Simulation summary

PET-OMat-S (machine-learned potential) predicts that orthorhombic Ga$_{4}$AlAs$_{2}$Bi$_{3}$ [Imm2] has a VRH shear modulus G of 24.95 GPa, a Young's modulus E in the Hill approximation of 62.56 GPa, a ν$_{H}$ of 0.254, a polycrystalline longitudinal sound velocity of 3.514 km/s, a polycrystalline transverse sound velocity of 2.019 km/s and a Debye temperature (elastic) of 216.4 K.